First-principles data

W3MoRu2 in Amm2 by PBEsol (remark: doubtful: the cell and its end members may not have kept one structure) -> formation energy referenced to the Amm2 phases of WMo and WRu 122.4 meV per atom
trigonal K3NaTe2O8 in P-3m1, #164 by PBEsol -> electron band mass 0.54 m₀